| compound | space group | method | reflectance at a wavelength of 450 nm [%] | reflectance at a wavelength of 550 nm [%] | reflectance at a wavelength of 633 nm [%] | reflectance at a wavelength of 650 nm [%] |
|---|---|---|---|---|---|---|
| CuGe$_{2}$Ta | P4/nmm | DFT (r2SCAN) | 53 | 54 | 56 | 57 |
| BaPtSiSr | R3m | r2SCAN+rVV10 | 43 | 50 | 58 | 59 |